Computed values

Calculations on ordered Mn3Ge0.5Si0.5 (space group P4/mmm) with DFT-r2SCAN yield a states at the Fermi level per eV per atom of its element (Mn 3d) of 0.50, a states at the Fermi level per eV per atom of its element (Ge 4s) of 0.002, a states at the Fermi level per eV per atom of its element (Ge 4p) of 0.095 and a states at the Fermi level per eV per atom of its element (Si 3p) of 0.088.

Calculations on CaAg4ZnGa2 (space group R-3m) with DFT-r2SCAN yield a states at the Fermi level of 0.33 per eV per atom.

With r2SCAN+rVV10, we obtain for C24H27NO6 (space group P1) an elastic constant (C44) of 5.6 GPa, an elastic constant (C55) of 4.4 GPa, an elastic constant (C66) of 6.8 GPa, an elastic constant (C14) of 0.7 GPa, an elastic constant (C15) of -0.1 GPa and an elastic constant (C16) of 1.5 GPa.

With r2SCAN+rVV10, we obtain for C13H18O3 (space group P21) a mean Bader charge (C) of 0.17 e, a mean Bader charge (H) of 0.07 e and a mean Bader charge (O) of -1.15 e.